Simulation summary

GGA-PBEsol predicts that the (100) face of LiO3 (lithium ozonide) (space group No. 44) (thickness t = 8.2 Å) has a DOS within ~0.2 eV of E_F of 0.400 states/eV per atom.
r²SCAN+D3(BJ)-ATM gives the (101) face of Hf2CN (space group No. 141) (thickness t = 8.1 Å) a DOS within ~0.2 eV of E_F of 0.177 states/eV per atom.
GGA-PBEsol gives the (10-10) face of CaAg4ZnGa2 (space group No. 166) (thickness t = 5.1 Å) (remark: doubtful) a DOS within ~0.2 eV of E_F of 0.393 states/eV per atom.
r²SCAN+SOC gives TiNb2Mo4Al (space group R-3m) a DOS within ~0.2 eV of E_F of 0.894 states/eV per atom.